First-principles data

formula & space group & theory & enthalpy of formation [eV/atom] \\
\hline
Ti2RuC (titanium ruthenium carbide) & #107 & DFT (r2SCAN) & -0.8 \\